First-principles data

## Mo3 N6 Nb1 Ti2 in R3, C at the N position (site 1 of 2), site fraction 1/24
r²SCAN+SOC results
electronic density of states near the Fermi level (within about 0.4 eV): 0.334 states/eV per atom

## C3 Mo2 Nb1 W3 in P3m1, neutral C self-interstitial, 36 atoms per supercell
r²SCAN-L results
electronic density of states near the Fermi level (within about 0.4 eV): 0.469 states/eV per atom

## Fe2 Ni1 W1 in P4/mmm
vdW-DF2 results
electronic density of states near the Fermi level (within about 0.4 eV): 0.775 states/eV per atom
spin polarization near the Fermi level: -30.38 %
max. atomic spin moment ms: 1.110 μ_B

## Pt2 S2 Se4 Ti1 in P-3m1
TPSS results
remark: doubtful: the average over energy may be far from the value at the Fermi level itself, and can even change the other way
electronic density of states near the Fermi level (within about 0.4 eV): 0.339 states/eV per atom

## (111)-oriented Mn1 Sb2 surface in Pa-3, 11.2 Å thick film
r2SCAN results
electronic density of states near the Fermi level (within about 0.4 eV): 0.400 states/eV per atom
spin polarization near the Fermi level: 6.52 %
max. atomic spin moment ms: 4.030 μ_B

## CsCl-type RhIn in Pm-3m, Cd at the Rh position, site fraction 1/16
vdW-DF results
electronic density of states near the Fermi level (within about 0.4 eV): 0.535 states/eV per atom

## L12 AuCu3 in Pm-3m, Ge substituting for Au, 1 in 8
r²SCAN+D3(BJ) results
electronic density of states near the Fermi level (within about 0.4 eV): 0.283 states/eV per atom

## Cu1 F3 in Im-3
HSEsol results
electronic density of states near the Fermi level (within about 0.4 eV): 0.245 states/eV per atom

## In1 Pb3 Zr5 in P63/mcm
r²SCAN+rVV10 results
electronic density of states near the Fermi level (within about 0.4 eV): 0.639 states/eV per atom

## Ba1 Cu1 Sn1 in P4/nmm
PBEsol results
electronic density of states near the Fermi level (within about 0.4 eV): 0.634 states/eV per atom

## C1 Si1 Ta1 V1 in P-3m1, neutral Ta vacancy, 32 atoms per supercell
r2SCAN results
electronic density of states near the Fermi level (within about 0.4 eV): 0.414 states/eV per atom

## Co4 In3 Mn1 in C2/m
r2SCAN results
electronic density of states near the Fermi level (within about 0.4 eV): 0.916 states/eV per atom
spin polarization near the Fermi level: -48.31 %
max. atomic spin moment ms: 3.648 μ_B

## Hf1 N8 Nb2 Ti5 in I4/mmm
HSE06 results
electronic density of states near the Fermi level (within about 0.4 eV): 0.374 states/eV per atom

## Ir3 Ru3 W2 in Pm, neutral W on the Ir site (site 1 of 3), 32 atoms per supercell
HSE06 results
electronic density of states near the Fermi level (within about 0.4 eV): 0.408 states/eV per atom

## ScHf3Pt2 in Pmc21
PBEsol results
electronic density of states near the Fermi level (within about 0.4 eV): 0.648 states/eV per atom
polycrystalline shear modulus in the Voigt-Reuss-Hill approximation: 47.48 GPa
polycrystalline Young's modulus (Hill): 128.1 GPa
Poisson's ratio from the Hill-averaged bulk and shear moduli: 0.348
vL (polycrystal): 3.878 km/s
S-wave velocity of the polycrystalline material: 1.871 km/s

## Al4 Au1 Ru3 in Pmmm, Ge at the Al position (next to 6 Al and 8 Ru), site fraction 1/16
r²SCAN-L results
electronic density of states near the Fermi level (within about 0.4 eV): 0.211 states/eV per atom

## F6 Nb1 Zn1 in P312
r²SCAN+SOC results
electronic density of states near the Fermi level (within about 0.4 eV): 0.931 states/eV per atom

## Eu2PBr in R-3m
MS-PBEl results
electronic density of states near the Fermi level (within about 0.4 eV): 2.995 states/eV per atom
spin polarization near the Fermi level: 98.55 %
max. atomic spin moment ms: 6.602 μ_B

## In1 Pd1 Pt1 in C2/m
BLYP results
electronic density of states near the Fermi level (within about 0.4 eV): 0.359 states/eV per atom

## Se4 Sn1 V1, S at the Se position (next to 2 Sn and 1 V) in a sheet, doped with 4.17% sulfur
PBEsol results
remark: doubtful: the run may have ended in a false, metastable or unconverged electronic or spin state
electronic density of states near the Fermi level (within about 0.4 eV): 0.429 states/eV per atom
spin polarization near the Fermi level: 21.71 %
total spin magnetic moment of the cell: 6.42 μ_B
max. atomic spin moment ms: 1.182 μ_B

## Hf4 Se10 Ta1 in P-3m1, neutral Hf on the Se site (site 3 of 5), 45 atoms per supercell
HSE06+D3(BJ) results
electronic density of states near the Fermi level (within about 0.4 eV): 0.329 states/eV per atom

## Mo4 N3 in Imm2, O at the N position (site 2 of 2), doped with 11.1% oxygen
r²SCAN+D3(BJ) results
electronic density of states near the Fermi level (within about 0.4 eV): 0.406 states/eV per atom

## Au4 Ge3 Sr2 Zn1 in P-4m2
LDA results
electronic density of states near the Fermi level (within about 0.4 eV): 0.397 states/eV per atom

## Mg2Pd3Sn2 in R3m, Li substituting for Pd (site 2 of 3), 1 in 12
HSE12s results
electronic density of states near the Fermi level (within about 0.4 eV): 0.324 states/eV per atom